{"compound": "InGaZnO4 in a low-density amorphous state at 4.75 g/cm³", "system": "O atom (bonded to 2 Ga and 1 Zn at 1.83 to 2.15 Å), pristine structure from quench run 8", "method": "HSE06 on r²SCAN geometries", "remark": "such values missed their lab check; a learned potential made the glass; the sign means little, as η is near 1", "¹⁷O C_Q [MHz]": -3.47}
{"compound": "Mo (110), bare", "system": "MoO2Cl2 adsorbed on a full inhibitor layer of N,N-dimethylaniline (bound by PhNMe2 → C8H10N* + ½ H2; 2.0 per nm²), less one molecule per cell,, 1.54 nm² supercell", "method": "transition-state theory on optB88-vdW//r²SCAN+rVV10", "remark": "not checked against measurements; with estimated vibrations", "Arrhenius activation energy for molecular desorption (400 °C) [eV]": 4.15, "log10(k_des/s⁻¹) for molecular desorption at 250 °C": -21.9, "log10(k_des/s⁻¹) for molecular desorption at 400 °C": -12.9, "log10(k_des/s⁻¹) for molecular desorption at 550 °C": -7.3}
{"compound": "zinc-blende aluminum arsenide", "space_group": "F-43m, #216", "system": "Si_As, BTE-RTA, T = 300 K, q = -1, n_def = 1e20 cm⁻³, carrier-phonon scattering not included", "method": "r²SCAN + T-matrix and Boltzmann transport", "remark": "this method missed its lab check on dopants that give free carriers; the defect's scattering is probably a little low", "phonon frequency f_50 at 50% of the accumulated κph [THz]": 2.1, "phonon mean free path at 50% cumulative thermal conductivity [nm]": 300}
{"compound": "gas-phase reaction W(O)HCl3 → WOCl2 + HCl", "method": "ωB97M(2)//PBE0-D3(BJ)", "remark": "not checked against measurements; the products need a change of spin", "one-step activation enthalpy at 298 K [kJ/mol]": 174.4}